* Sn2Au2PtSb2 (No. 12), 119Sn Mössbauer spectrum: DFT-r2SCAN Sn isomer shift relative to CaSnO3 or SnO2 2.32 mm/s, QS(Sn) -1.38 mm/s, Vzz(Sn) 16.7 ×10²¹ V/m², asymmetry parameter of the electric field gradient at Sn 0.04
* SnInSb2 (No. 166), 119Sn Mössbauer spectrum: r2SCAN+rVV10 Sn isomer shift relative to CaSnO3 or SnO2 2.45 mm/s, QS(Sn) -0.06 mm/s, Vzz(Sn) 0.67 ×10²¹ V/m², asymmetry parameter of the electric field gradient at Sn 0.00
* Sn3CuNb5 (No. 193), 119Sn Mössbauer spectrum: DFT-r2SCAN Sn isomer shift relative to CaSnO3 or SnO2 1.57 mm/s, QS(Sn) -0.75 mm/s, Vzz(Sn) 8.36 ×10²¹ V/m², asymmetry parameter of the electric field gradient at Sn 0.69
* SnTa3P6O24 (No. 146), 119Sn Mössbauer spectrum: DFT-r2SCAN Sn isomer shift relative to CaSnO3 or SnO2 -0.37 mm/s, QS(Sn) -0.07 mm/s, Vzz(Sn) 0.82 ×10²¹ V/m², asymmetry parameter of the electric field gradient at Sn 0.00
* PtAu2Sn2Bi2 (C2/m), 119Sn Mössbauer spectrum: DFT-r2SCAN Sn isomer shift relative to CaSnO3 or SnO2 2.29 mm/s, QS(Sn) -1.49 mm/s, Vzz(Sn) 16.8 ×10²¹ V/m², asymmetry parameter of the electric field gradient at Sn 0.65
* Sn3Y5S (No. 193), 119Sn Mössbauer spectrum: DFT-r2SCAN Sn isomer shift relative to CaSnO3 or SnO2 1.80 mm/s, QS(Sn) -0.92 mm/s, Vzz(Sn) 11.1 ×10²¹ V/m², asymmetry parameter of the electric field gradient at Sn 0.02
* SnHgAg2Se4 (No. 31), 119Sn Mössbauer spectrum: r2SCAN+rVV10 Sn isomer shift relative to CaSnO3 or SnO2 1.69 mm/s, QS(Sn) -0.17 mm/s, Vzz(Sn) 1.86 ×10²¹ V/m², asymmetry parameter of the electric field gradient at Sn 0.71
* Pd8Sn2Sb (C2/m), 119Sn Mössbauer spectrum: DFT-r2SCAN Sn isomer shift relative to CaSnO3 or SnO2 1.58 mm/s, QS(Sn) -0.76 mm/s, Vzz(Sn) 8.45 ×10²¹ V/m², asymmetry parameter of the electric field gradient at Sn 0.73
* Sn2YLa9 (No. 123), 119Sn Mössbauer spectrum: DFT-r2SCAN Sn isomer shift relative to CaSnO3 or SnO2 1.79 mm/s, QS(Sn) -0.17 mm/s, Vzz(Sn) 2.03 ×10²¹ V/m², asymmetry parameter of the electric field gradient at Sn 0.00
* SnTl4S4 (No. 14), 119Sn Mössbauer spectrum: r2SCAN+rVV10 Sn isomer shift relative to CaSnO3 or SnO2 1.32 mm/s, QS(Sn) -0.17 mm/s, Vzz(Sn) 1.85 ×10²¹ V/m², asymmetry parameter of the electric field gradient at Sn 0.72
* SnGaCuRhLa (No. 129), 119Sn Mössbauer spectrum: DFT-r2SCAN Sn isomer shift relative to CaSnO3 or SnO2 1.69 mm/s, QS(Sn) -0.14 mm/s, Vzz(Sn) 1.68 ×10²¹ V/m², asymmetry parameter of the electric field gradient at Sn 0.00
* Sm2Sn2O7 (Fd-3m), 119Sn Mössbauer spectrum: DFT-r2SCAN Sn isomer shift relative to CaSnO3 or SnO2 0.12 mm/s, QS(Sn) -0.66 mm/s, Vzz(Sn) 7.92 ×10²¹ V/m², asymmetry parameter of the electric field gradient at Sn 0.00
* SnBa6Te3I2 (No. 12), 119Sn Mössbauer spectrum: r2SCAN+rVV10 Sn isomer shift relative to CaSnO3 or SnO2 1.97 mm/s, QS(Sn) 0.23 mm/s, Vzz(Sn) -2.75 ×10²¹ V/m², asymmetry parameter of the electric field gradient at Sn 0.24
* La6Sn2CO (Fm-3m), 119Sn Mössbauer spectrum: DFT-r2SCAN Sn isomer shift relative to CaSnO3 or SnO2 1.77 mm/s, QS(Sn) 0.00 mm/s
* SnCoCu6S8 (No. 216), 119Sn Mössbauer spectrum: DFT-r2SCAN Sn isomer shift relative to CaSnO3 or SnO2 1.55 mm/s, QS(Sn) 0.00 mm/s
* SnCoTi10Sb4 (No. 97), 119Sn Mössbauer spectrum: DFT-r2SCAN Sn isomer shift relative to CaSnO3 or SnO2 1.62 mm/s, QS(Sn) 0.03 mm/s, Vzz(Sn) -0.31 ×10²¹ V/m², asymmetry parameter of the electric field gradient at Sn 0.00
* SnGaBa2Se5 (No. 36), 119Sn Mössbauer spectrum: r2SCAN+rVV10 Sn isomer shift relative to CaSnO3 or SnO2 2.67 mm/s, QS(Sn) 0.49 mm/s, Vzz(Sn) -5.78 ×10²¹ V/m², asymmetry parameter of the electric field gradient at Sn 0.34
* Nb5ZnSn3 (P63/mcm), 119Sn Mössbauer spectrum: DFT-r2SCAN Sn isomer shift relative to CaSnO3 or SnO2 1.55 mm/s, QS(Sn) -0.74 mm/s, Vzz(Sn) 8.04 ×10²¹ V/m², asymmetry parameter of the electric field gradient at Sn 0.81
* La12SnGe5 (Immm), 119Sn Mössbauer spectrum: DFT-r2SCAN Sn isomer shift relative to CaSnO3 or SnO2 1.80 mm/s, QS(Sn) -0.82 mm/s, Vzz(Sn) 9.61 ×10²¹ V/m², asymmetry parameter of the electric field gradient at Sn 0.38
* Tl2SnI4 (Cmmm), 119Sn Mössbauer spectrum: r2SCAN+rVV10 Sn isomer shift relative to CaSnO3 or SnO2 4.07 mm/s, QS(Sn) -0.06 mm/s, Vzz(Sn) 0.70 ×10²¹ V/m², asymmetry parameter of the electric field gradient at Sn 0.08
* Rh7SnBi2Te2 (C2/m), 119Sn Mössbauer spectrum: DFT-r2SCAN Sn isomer shift relative to CaSnO3 or SnO2 1.32 mm/s, QS(Sn) 0.26 mm/s, Vzz(Sn) -3.05 ×10²¹ V/m², asymmetry parameter of the electric field gradient at Sn 0.21
* Ba2Au15Sn2 (R-3m), 119Sn Mössbauer spectrum: DFT-r2SCAN Sn isomer shift relative to CaSnO3 or SnO2 2.48 mm/s, QS(Sn) 1.78 mm/s, Vzz(Sn) -21.5 ×10²¹ V/m², asymmetry parameter of the electric field gradient at Sn 0.00
* SnY4TeSe2 (No. 10), 119Sn Mössbauer spectrum: r2SCAN+rVV10 Sn isomer shift relative to CaSnO3 or SnO2 1.85 mm/s, QS(Sn) 0.02 mm/s, Vzz(Sn) -0.29 ×10²¹ V/m², asymmetry parameter of the electric field gradient at Sn 0.58
* SnAl3IrY3Si (No. 174), 119Sn Mössbauer spectrum: DFT-r2SCAN Sn isomer shift relative to CaSnO3 or SnO2 1.76 mm/s, QS(Sn) 1.15 mm/s, Vzz(Sn) -13.9 ×10²¹ V/m², asymmetry parameter of the electric field gradient at Sn 0.00